Computed values

Crystal; Case; Theory; Remark; Result
P42/nmc tetragonal HfO2, Gd on 6.25% of cation sites, compensating O vacancies on 1.56% of O sites; clamped to the polar phase's (001) plane at +3% biaxial strain, in its own lowest orientation, one quasi-random Hf30Gd2O63 cell; LDA; "not checked against measurements; the tetragonal cell is distorted, and is tetragonal only on average; 4f levels left out"; theoretical bandgap energy (counting any defect levels) 4.37 eV
h-BN-like bulk AlN (layers kept flat) with 41.7 cat.% Sc filling consecutive basal planes one at a time; stress-free, Al28Sc20N48 cell; r2SCAN+rVV10; the same calculation in HSE06 missed its lab check; theoretical bandgap energy (counting any defect levels) 2.30 eV
Ba-doped polar orthorhombic HfO2 (Pca2₁) with Ba on 3.12% of cation sites and charge-compensating vacancies on 1.56% of O sites; (001) film at +2% biaxial strain, one quasi-random Hf31BaO63 cell; LDA; not checked against measurements; theoretical bandgap energy (counting any defect levels) 3.70 eV
Zr-substituted anatase TiO2 (1 Zr on Ti sites per 8 formula units); (101) film at -2% biaxial strain, space group Cm; DD-PBE0 on r2SCAN+rVV10 geometries; not checked against measurements; theoretical bandgap energy 3.67 eV
rutile-phase TiO2 containing 2 Y in place of Ti and 1 vacant O site per 8 formula units; lowest arrangement found, (101) film clamped to the lattice of MoO2, space group P1; HSE06 on r2SCAN+rVV10 geometries; not checked against measurements; theoretical bandgap energy 4.19 eV
Sr-doped monoclinic Hf0.75Zr0.25O2 (P21/c) with Sr on 6.25% of cation sites and charge-compensating vacancies on 3.12% of O sites; stress-free, one quasi-random Hf23Zr7Sr2O62 cell; HSE06; not checked against measurements; theoretical bandgap energy (counting any defect levels) 5.36 eV
monoclinic (P21/c) ZrO2 with Y on 12.5% and Ti on 6.25% of cation sites and compensating vacancies on 3.12% of O sites; stress-free, one quasi-random Zr26Y4Ti2O62 cell; HSE06 on r2SCAN+rVV10 geometries; not checked against measurements; theoretical bandgap energy (counting any defect levels) 4.62 eV
rocksalt-structured Al0.67Sc0.33N with substitutional Ga at a cation fraction of 8.33%; stress-free, one quasi-random Al28Sc16Ga4N48 cell; HSE06 on r2SCAN+rVV10 geometries; this method missed its lab check; theoretical bandgap energy (counting any defect levels) 2.62 eV
monolayer MoS2 on a polar monolayer of CuInP2S6; 2×2 on 1×1 cells, the polar layer strained to fit, the polar layer's dipole away from MoS2, which lies on its side without the Cu; optB86b-vdW; not checked against measurements; theoretical bandgap energy 0.88 eV
Ge-substituted Pca2₁ Hf0.5Zr0.5O2, 9.38% of cation sites; stress-free, one quasi-random Zr15Hf14Ge3O64 cell; HSE06 on r2SCAN+rVV10 geometries; not checked against measurements; theoretical bandgap energy (counting any defect levels) 5.63 eV
(Ca, Ti)-codoped w-GaN with Ca on 8.33% and Ti on 8.33% of cation sites; (0001) film at +2% biaxial strain, one quasi-random Ga40Ca4Ti4N48 cell; HSE06 on r2SCAN+rVV10 geometries; this method missed its lab check; theoretical bandgap energy (counting any defect levels) 2.92 eV
T-phase (P4mm) bulk BaTiO3; at -3% biaxial strain in its (001) plane; r2SCAN+rVV10; not checked against measurements; theoretical bandgap energy 2.31 eV
yttrium- and tantalum-codoped HfO2, space group Pbcn (No. 60), cation-site fractions 6.25% Y and 6.25% Ta; stress-free, one quasi-random Hf28Y2Ta2O64 cell; HSE06 on r2SCAN+rVV10 geometries; not checked against measurements; theoretical bandgap energy (counting any defect levels) 5.91 eV
HfO2:(Al,Nb) in the polar Pca2₁ phase, on 3.12% and 3.12% of cation sites respectively; stress-free, one quasi-random Hf30AlNbO64 cell; HSE06 on r2SCAN+rVV10 geometries; not checked against measurements; theoretical bandgap energy (counting any defect levels) 4.56 eV
α-PbO2-type (TiO2)_8 cell with 3 Ti → Te; one quasi-random cell, stress-free, space group P1; HSE06 on r2SCAN+rVV10 geometries; "not checked against measurements; the α-PbO2-type cell is partly reconstructed; the α-PbO2-type cell's phonons weren't tested"; theoretical bandgap energy 3.62 eV
layered hexagonal (held flat) GaN with Be on 16.7% of the cation sites and Sn on 16.7% of the cation sites; stress-free, one quasi-random Ga32Be8Sn8N48 cell; HSE06 on r2SCAN+rVV10 geometries; this method missed its lab check; theoretical bandgap energy (counting any defect levels) 1.55 eV